## YS2 [P2_1/c], (001) facet, 11.6 Å film
optB86b-vdW results
electron affinity χ: 4.02 eV

## LaZn5Ga2 [Immm], (010) facet, 14.1 Å film
r²SCAN results
surface energy γ: 1.05 J m⁻²

## 24R-SiC [R3m]
HSE12 results
computed width of the largest electronic gap close to E_F: 2.926 eV
computed E_gap (HOMO-LUMO): 2.926 eV
expt.: band gap = 2.73 eV (24R, indirect, exciton energy gap (exciton binding energy not added), low temperature, optical absorption and luminescence)

## Ba4SbI5 [C2/m]
HSE12 results
computed electronic band gap: 2.25 eV